| compound | space group | system | functional | result |
|---|---|---|---|---|
| Sn2CGe | Pmm2, #25 | - | PBE | density of states within about 0.2 eV of the Fermi level 0.425 states/eV per atom; mean Fermi velocity 6.265 10⁵ m/s |
| Al2Cu | Fm-3m, #225 | at 20 GPa | PBEsol | density of states within about 0.2 eV of the Fermi level 0.258 states/eV per atom; mean Fermi velocity 11.66 10⁵ m/s |
| FeSi | P63/mmc | started as NiAs type | TPSS | density of states within about 0.2 eV of the Fermi level 0.650 states/eV per atom; mean Fermi velocity 3.439 10⁵ m/s; spin polarisation near the Fermi level -29.07 % |
| V2HfCN2 | I4/mmm, #139 | - | PBE | density of states within about 0.2 eV of the Fermi level 0.713 states/eV per atom |